Computed values

| Crystal | Case | Method | Remark | Harmonic vibrational wavenumber ν̃ [cm^-1] |
|---|---|---|---|---|
| α-cristobalite SiO2(101) slab bearing 4.9 single silanols (≡Si-OH) per square nanometer of surface | band of the rock of CH3 bonded to Si (the 3rd highest in wavenumber of 3 such; one mode per cell) at the reacting site before the step O-SiMe3* + GaMe3 → O-GaMe2* + SiMe4 (earlier: SiMe3(NMe2) binds at O-H and loses NMe2 as HNMe2), lateral cell size 1.6 nm² | rev-vdW-DF2 | such values missed their lab check in r2SCAN+rVV10; less sure, as it couples to atoms that were held | 659 |